We ran PBEsol on the (11-20) surface of ZrSiC2 (space group R3m) (9.9 Å film) and found that its γ_surf is 1.33 J m-2.
When the (11-20) ordered Cd0.5Zn0.5Se surface (space group No. 156) (8.3 Å film) is calculated with LDA, the γ_surf is 0.38 J m-2.
We ran PBE on the (11-20) HfTiTaN3 surface (space group No. 156) (4.6 Å film) (remark: doubtful: it includes the strain energy of another functional's geometry) and found that its γ_surf is 2.60 J m-2.
We ran Tersoff (force field) on the (11-20) CSi3 surface (space group No. 160) (6.6 Å film) and found that its γ_surf is 1.41 J m-2.
We ran r²SCAN on the (111) IrSn2 surface (space group No. 225) (7.3 Å film) (remark: doubtful: it includes the strain energy of another functional's geometry) and found that its γ_surf is 0.76 J m-2.
When the (100) BaIn2SiGe surface (space group No. 107) (9.2 Å film) is calculated with r²SCAN (remark: doubtful: it includes the strain energy of another functional's geometry), the γ_surf is 0.44 J m-2.
When the (10-10) WTiN2 surface (space group No. 164) (4.9 Å film) is calculated with PET-OMat-S (machine-learned potential), the γ_surf is 1.50 J m-2.
We ran LDA on the (100) ordered AlP0.4As0.6 surface (space group No. 119) (4.0 Å film) (remark: doubtful: it includes the strain energy of another functional's geometry) and found that its γ_surf is 0.81 J m-2.
When the (100) surface of Cd2SeTe (space group Pmn21) (8.9 Å film) is calculated with LDA (remark: doubtful: it includes the strain energy of another functional's geometry), the γ_surf is 0.32 J m-2.
We ran LDA on the (111) fluorite-type CoSi2 surface (12.2 Å film) and found that its γ_surf is 1.79 J m-2.
We ran PBE on the (11-20) surface of In2GaAs3 (space group P3m1) (4.3 Å film) and found that its γ_surf is 0.35 J m-2.
We ran r²SCAN on the (001) HfZr2N3 surface (space group No. 139) (20.6 Å film) (remark: doubtful: it includes the strain energy of another functional's geometry) and found that its γ_surf is 1.67 J m-2.